Computed values

KAcPo₂ in I4₁/amd, #141 by r2SCAN+rVV10 → net magnetic moment 0.00 μB/atom
ordered Sr₀.₅Ca₀.₅O in R3̄m, #166 by r²SCAN → net magnetic moment 0.00 μB/atom
CaY₂H₄O₂ in C2/m, #12 by r²SCAN → net magnetic moment 0.00 μB/atom
YbZnSi in P-6m2 by r²SCAN (remark: the magnetic order is undecided) → net magnetic moment 0.09 μB/atom
Gd₂FeH₆ in Fm3̄m, #225 by r²SCAN → net magnetic moment 1.78 μB/atom
PbInBr₃ in R3̄, #148 by BEEF-vdW → net magnetic moment 0.00 μB/atom
Cs₂Au in Fm3̄m, #225 by r²SCAN → net magnetic moment 0.22 μB/atom
RbAuI₂ in C2/m, #12 by r2SCAN+rVV10 → net magnetic moment 0.00 μB/atom
Li4TcO5 in I4/m by r²SCAN → net magnetic moment 0.00 μB/atom
CaSn₂F₆ in Fmm2, #42 by r2SCAN+rVV10 → net magnetic moment 0.00 μB/atom
In₄Ge₃Se₅I₂ in P3m1, #156 by r2SCAN+rVV10 → net magnetic moment 0.00 μB/atom
Li₃SnSb₃Te₇ in R3, #146 by r2SCAN+rVV10 → net magnetic moment 0.00 μB/atom
Y₂SiI in P6₃/mmc, #194 by r²SCAN → net magnetic moment 0.00 μB/atom
Dy2OS2 in P21/c by r²SCAN (remark: 4f moments left out) → net magnetic moment 0.00 μB/atom
K₂ScReO₆ in P4mm, #99 by r²SCAN → net magnetic moment 0.00 μB/atom
Hg₃O₂(NO₃)₂ in R3̄m, #166 by r2SCAN+rVV10 → net magnetic moment 0.00 μB/atom
Sr2PbMoO6 in Cmc21 by r²SCAN → net magnetic moment 0.00 μB/atom
SrAlSi₃ in I4mm, #107 by r²SCAN → net magnetic moment 0.00 μB/atom
YThSbTe in P4/mmm, #123 by r²SCAN → net magnetic moment 0.00 μB/atom
Hg3Nb2O2F8 in P1 by r2SCAN+rVV10 → net magnetic moment 0.00 μB/atom
Ba₂GaTaO₆ in Fm3̄m, #225 by r²SCAN → net magnetic moment 0.00 μB/atom
RhSbAs in P21/c by r2SCAN+rVV10 → net magnetic moment 0.00 μB/atom
LaRhGa₃ in Cmcm, #63 by r²SCAN → net magnetic moment 0.00 μB/atom
ReO3-type molybdenum(VI) oxide in Pm3̄m, #221 by r²SCAN → net magnetic moment 0.00 μB/atom
RhBi₂ in I4/mcm, #140 by PBE → net magnetic moment 0.00 μB/atom
LiMgNiGe in F-43m by r²SCAN → net magnetic moment 0.00 μB/atom
Cr₂SeCl₂ in P3̄m1, #164 by r2SCAN+rVV10 → net magnetic moment 0.00 μB/atom
Ti₂SnAs in P6̄m2, #187 by PBEsol → net magnetic moment 0.00 μB/atom
Na₃TeF in Pm3̄m, #221 by HSE06+D3 → net magnetic moment 0.00 μB/atom
PrPdSb in P6₃mc, #186 by r²SCAN (remark: 4f moments left out) → net magnetic moment 0.00 μB/atom
ordered Sr₂Cd₀.₅Zn₀.₅P₂ in P2₁/m, #11 by r²SCAN → net magnetic moment 0.00 μB/atom
AlSnAsO6 in P312 by r²SCAN → net magnetic moment 0.00 μB/atom